Simulation summary

Compound; Symmetry; System; Theory; Remark; Result
AlGa3InSb5; Cm; (010) surface plane, 8.8 Å thick film; DFT-r2SCAN; -; CBM depth below vacuum 3.91 eV
Al5CuNi4; P4/mmm; (101) surface plane, 8.5 Å thick film; BEEF-vdW; -; work function Φ 4.60 eV
GePb4Te5; I4; (110) surface plane, 14.2 Å thick film; DFT-r2SCAN; -; CBM depth below vacuum 3.28 eV
Ge6Ir7Ti4; Im-3m; neutral Ge-on-Ti antisite (Ge_Ti), 34 atoms per supercell, pure elements as reference; DFT (LDA); doubtful: it includes the strain energy of another functional's geometry; E_form 2.73 eV